First-principles data

C₂H₂(ads) → 2 CH(ads) on Ir(111) with 23.3 preadsorbed B atoms per nm², 1.03 nm² surface supercell
functional: optB88-vdW//rev-vdW-DF2
remark: the same calculation in rev-vdW-DF2 missed its lab check on clean surfaces' barriers; the surface itself rearranges; the layer rearranges into a lower form than its reference; the saddle has no imaginary mode on a rigid slab; the layer rearranges into a higher form than its reference, and a lower one may exist; the search may have missed a lower arrangement of the layer
reverse reaction barrier with respect to separately adsorbed products: 2.75 eV

the reaction NH3* → NH2* + H* on Ru(0001) precovered with 9.8 NH per nm², 1.02 nm² cell
functional: RPBE//rev-vdW-DF2
remark: the layer rearranges into a higher form than its reference, and a lower one may exist
reverse reaction barrier with respect to separately adsorbed products: 0.79 eV
apparent activation barrier, referenced to the gas-phase reactant: 1.62 eV
transition-state energy relative to that on the clean surface, both referenced to the gas phase: 0.90 eV

surface dissociation step H₂(ad) → 2 H(ad) on molybdenum(110) with a pre-existing fluorine coverage of 7.1 atoms per nm², 1.12 nm² surface supercell
functional: r2SCAN+rVV10//rev-vdW-DF2
remark: the same calculation in rev-vdW-DF2 missed its lab check on clean surfaces' barriers; the saddle has no imaginary mode on a rigid slab; the saddle is mainly another motion than the bond's breaking
reverse reaction barrier with respect to separately adsorbed products: 0.94 eV
apparent activation barrier, referenced to the gas-phase reactant: -0.19 eV
transition-state energy relative to that on the clean surface, both referenced to the gas phase: 0.26 eV

reaction Si2H6* → SiH3SiH2* + H* on Si-terminated CoSi2(111) precovered with 5.4 SiCl per nm², 1.12 nm² surface supercell
functional: RPBE//rev-vdW-DF2
reverse reaction barrier with respect to separately adsorbed products: 1.17 eV
apparent activation barrier, referenced to the gas-phase reactant: 1.23 eV